Compound  Symmetry  Case  Method  Remark  Result
Ga7InSSe7  #156  -  PET-OMAD-S+D3(BJ) (machine-learned potential)  -  shear modulus (Hill average) 21.66 GPa; Young's modulus (Hill average) 54.66 GPa; elastic constant C11 92.57 GPa; elastic constant C12 30.01 GPa; elastic constant C13 14.76 GPa; elastic constant C33 55.83 GPa
Ir2MnTa  #47  (001) plane strained biaxially by +1.5%, remaining dimensions unchanged  r²SCAN  not the ground state  net moment 0.11 μB/atom
As2Cu3O8  #2  -2.25% uniaxial strain parallel to [100]  r2SCAN+rVV10  not the ground state  net moment 0.23 μB/atom
AgBi2ClS3  #11  biaxially strained by -2% in the (001) plane  GGA-PBEsol  -  hole mass (harmonic mean over directions) 0.483 m_e; energy relative to the unstrained cell 4.410 meV/atom; mean in-plane stress, positive in tension -1.509 GPa
C7H5P  #7  -0.5% uniaxial strain parallel to [010]  HSE06+D3  doubtful: the cell may not be fully relaxed  mean electron mass 2.29 m_e
Bi2Hf2PdRu  #122  -  PET-MAD-S 1.6 (machine-learned potential)  -  lowest optical phonon at the zone centre (negative if imaginary) 70.82 cm⁻¹
Pb5SSe3Te  #160  -  r²SCAN  -  energy of formation -0.64 eV/atom
CuTi2  #227  -  GGA-PBEsol  -  volume 15.0 Å³/atom